First-principles data

crystal  symmetry  case  theory  remark  equilibrium activation energy of diffusion by Ru vacancies, from its most stable site (Ru-rich) [eV]  equilibrium activation energy of diffusion by Al vacancies, from its most stable site (Ru-rich) [eV]  equilibrium activation energy of diffusion by Ru vacancies, from its most stable site (Al-rich) [eV]  equilibrium activation energy of diffusion by Al vacancies, from its most stable site (Al-rich) [eV]
RuAl  Pm-3m  Fe in solid solution, chemical-potential range limited by precipitation of the pure elements or by vacancies forming spontaneously, without other compounds as competing phases  PBEsol on r²SCAN geometries  the same calculation in r2SCAN missed its lab check; this route is in doubt  4.57  6.57  2.81  9.83